BaSbO(BO3) (Pnma), La substitutional on Ba (LaBa), Δμ at the growth limit of lowest defect ΔHf by r²SCAN with HSE06 band edges -> defect formation energy with EF halfway between the VBM and CBM 0.54 eV